Simulation summary

| Compound | Space group | Method | Volume [Å^3/atom] |
|---|---|---|---|
| hexagonal W₂AlC | P6₃/mmc, No. 194 | SevenNet-0 (machine-learned potential) | 13 |